Task: estimate the PET-OMAD-S (machine-learned potential) result for AgBi<sub>2</sub>Pt [P-3m1, #164].
Answer: wavenumber of the lowest-lying optical phonon at the Brillouin zone centre (negative if imaginary) 72.26 cm-1

Q: What does HSE06 give for the (110) surface of Sc3Au2Cu [P4/mmm] (7.0 Å film)?
A: The WF is 3.59 eV.

Q: What does LDA give for a neutral Al-on-Sc antisite (next to 8 Al) in Sc4AgAl3 [Pmmm] (32-atom cell)?
A: The electronic DOS in a window of about ±0.4 eV centered on the Fermi energy is 0.699 states/eV per atom.

Task: estimate the optB88-vdW result for the (010) surface of ordered Cd<sub>0.8</sub>Zn<sub>0.2</sub>Se<sub>0.4</sub>Te<sub>0.6</sub> [Imm2, #44] (4.4 Å thick layer) (remark: doubtful: it includes the strain energy of another functional's geometry).
Answer: γ<sub>surf</sub> 0.36 J/m²

Task: estimate the HISS result for a Fe atom occupying an Ir lattice site (site 3 of 3) in Ir<sub>3</sub>Ni<sub>3</sub>Zr<sub>2</sub> [Pmmm, #47] (dopant: Fe, 16.7%).
Answer: electronic DOS in a window of about ±0.4 eV centered on the Fermi energy 0.201 states/eV per atom, spin polarization near the Fermi level -45.87 %, total magnetic moment per cell 6.311 μ_B and largest local magnetic moment (spin contribution) 3.288 μ_B

Task: estimate the HSE06 result for the (11-20) surface of BaIr [P6<sub>3</sub>/mmc, #194] (10.5 Å thick layer).
Answer: WF 2.35 eV

Q: What does r2SCAN+SOC give for a neutral Sr monovacancy in Ga<sub>2</sub>SrZn<sub>3</sub> [P6/mmm, #191] (supercell of 36 atoms)?
A: The electronic DOS in a window of about ±0.4 eV centered on the Fermi energy is 0.310 states/eV per atom.

Q: What does GGA-PBEsol give for a neutral Al-on-Ti antisite defect in Al<sub>2</sub>Fe<sub>3</sub>Ti [P4/mmm, #123] (supercell of 24 atoms)?
A: The electronic DOS in a window of about ±0.4 eV centered on the Fermi energy is 1.070 states/eV per atom, the spin polarization near the Fermi level is -47.73 %, the total magnetic moment per cell is 6.049 μ_B and the largest local magnetic moment (spin contribution) is 0.878 μ_B.

Task: estimate the HSE06 result for a neutral Se vacancy (site 6 of 6) in Cd7Se6Te [R3m] (42-atom cell).
Answer: calculated maximum bandgap in the neighbourhood of the Fermi energy 0.862 eV and calculated HOMO-LUMO energy gap ΔE<sub>HL</sub> 0.862 eV

Q: What does PBEsol+D3(BJ) give for a sheet of ISi<sub>2</sub>Te<sub>2</sub> [P-1, #2] (number of layers: 2)?
A: The electron affinity (EA) is 3.11 eV.

Q: What does LDA give for a neutral Mo vacancy (next to 4 Al, 9 Mo and 1 Ti) in TiMo5Al2 [R-3m] (32-atom cell, from the pure elements) (remark: doubtful: it includes the strain energy of another functional's geometry)?
A: The E<sub>f</sub> is 0.82 eV.

Task: estimate the MACE-MPA-0 (machine-learned potential) result for the (110) surface of In<sub>2</sub>Mg<sub>4</sub>N [I4<sub>1</sub>/amd, #141] (6.2 Å thick layer).
Answer: γ<sub>surf</sub> 0.82 J/m²

Task: estimate the r²SCAN result for a Cd atom occupying a Ga lattice site (site 2 of 3) in Ga<sub>8</sub>Mg<sub>2</sub>Ni [Cmmm, #65] (sublattice concentration 1/24).
Answer: substitutional energy 0.13 eV

Task: estimate the r²SCAN result for the (11-20) surface of BiC<sub>2</sub>Y<sub>4</sub>Zn [P-6m2, #187] (3.6 Å thick layer).
Answer: average nearest-neighbor distance ⟨d<sub>NN</sub>⟩ 2.476 Å, film thickness t from the outermost nuclear positions 2.071 Å and minimum distance between any two atoms 2.257 Å

Q: What does BEEF-vdW give for the (11-20) surface of Au<sub>4</sub>MgYZn<sub>2</sub> [R-3m, #166] (9.0 Å thick layer)?
A: The WF is 4.43 eV.

Task: estimate the HSE06 result for the neutral Mo self-interstitial in MnMo<sub>6</sub>Te<sub>6</sub> [C2/m, #12] (supercell of 26 atoms) (remark: not the ground state; doubtful).
Answer: total magnetic moment per cell 5.599 μ_B and largest local magnetic moment (spin contribution) 4.253 μ_B

Q: What does r2SCAN+SOC give for the (010) surface of Pt<sub>2</sub>Ta [Immm, #71] (9.8 Å thick layer)?
A: The γ<sub>surf</sub> is 3.09 J/m².

Task: estimate the GGA-PBEsol result for a vanadium atom occupying a Nb lattice site in CuNb<sub>2</sub>Ni<sub>9</sub> [P4/mmm, #123] (sublattice concentration 1/8).
Answer: electronic DOS in a window of about ±0.4 eV centered on the Fermi energy 0.722 states/eV per atom

Q: What does r²SCAN give for Co<sub>2</sub>GaW [P4/mmm, #123]?
A: The unit cell dimension a is 2.703 Å and the c lattice constant is 6.637 Å.

Task: estimate the r²SCAN result for a neutral Ga monovacancy (site 2 of 2) in BaGa<sub>4</sub>O<sub>7</sub> [C2/c, #15] (24-atom simulation cell, with respect to the elemental phases).
Answer: E<sub>f</sub> 10.09 eV

Q: What does GGA-PBEsol give for a neutral O monovacancy (next to 2 Fe and 1 Zr) in Fe<sub>2</sub>O<sub>5</sub>Zr [Cmcm, #63] (supercell of 48 atoms) (remark: doubtful)?
A: The total magnetic moment per cell is 0.135 μ_B and the largest local magnetic moment (spin contribution) is 3.673 μ_B.

Q: What does rev-vdW-DF2 give for HfZrTi2Te8 [C2/m]?
A: The V/N is 28.1 A^3/atom.

Q: What does GGA-PBEsol give for SiO2 [Ibam]?
A: The strong-absorption onset (α = 10 μm⁻¹) is 7.595 eV, the spectral reflectance at 589 nm is 5.137 %, the RI at 589 nm is 1.586, the k (589 nm) is 0.000, the RI at 193 nm is 1.790 and the k (193 nm) is 0.002.
Experimentally, SiO2 (quartz, P3121) has a refractive index of 1.553 (at 589.3 nm, 293 K).

Task: estimate the OFR2 result for a Br atom occupying a S lattice site in FeLu<sub>2</sub>S<sub>4</sub> [Fd-3m, #227] (sublattice concentration 1/16).
Answer: electronic DOS in a window of about ±0.4 eV centered on the Fermi energy 0.345 states/eV per atom, spin polarization near the Fermi level -98.34 %, total magnetic moment per cell 15 μ_B and largest local magnetic moment (spin contribution) 3.240 μ_B